crystal & system & method & remark & internuclear distance r between the attacked yttrium and the leaving oxygen [Å] & separation between the Y under attack and the incoming molecule's attacking H [Å] & r(attacking H···transferred H) [Å] & O(leaving)–H(transferred) distance [Å] \\
\hline
Y$_{2}$O$_{3}$ in the amorphous state & reaction Y-O + H2 → Y-H + H-O of one molecule with one Y-O bond, at one 2.28 Å bond picked for a low product, with the attacked Y bonded to 6 O, and the leaving O to 4 Y at angles of 89°, 100° and 134° to the bond, with the molecule beside it, before it reacts & r2SCAN+rVV10 & a learned potential made the glass & 2.29 & 2.44 & 0.76 & 2.35 \\